zinc-blende GeC (F-43m) by PBEsol -> incompressibility 191 GPa
Ta-Pt compound TaPt4 (I4/m, No. 87) by EAM (force field) -> incompressibility 214 GPa
Mg4SeSTe2 (I-4) by r²SCAN -> incompressibility 46 GPa
PdRhNi2AsP (P4mm) by PET-OMat-S (machine-learned potential) -> incompressibility 183 GPa
Mg4LaIr2 (P42/mnm) by PET-OMat-S (machine-learned potential) -> incompressibility 74 GPa
Cu-Al compound Cu8Al (I4/mmm, No. 139) by PET-OMat-S (machine-learned potential) -> incompressibility 137 GPa
Mg-Zn-La-Sn compound Mg3ZnLa4Sn4 (C2/m, No. 12) by PET-OMat-S (machine-learned potential) -> incompressibility 50 GPa
Zr-Ru-Zn compound Zr3RuZn2 (P4/mmm, No. 123) by PET-OMAD-S (machine-learned potential) -> incompressibility 127 GPa